the water-solvated [Ru(C5H7O2)(OH)(H2O)3] complex (octahedral, singlet, ligand bound by 2 carbonyl O; ligand, in any protonation state: acetylacetonate) was studied in B3LYP-D4/C-PCM with 12 explicit outer waters, where its mean bond length from Ru to the ligand's carbonyl O equals 2.045 Å, its mean bond length from Ru to hydroxide equals 2.112 Å, its mean bond length from Ru to water equals 2.190 Å, its number of hydrogen bonds donated to the outer waters equals 6 and its number of hydrogen bonds accepted from the outer waters equals 8.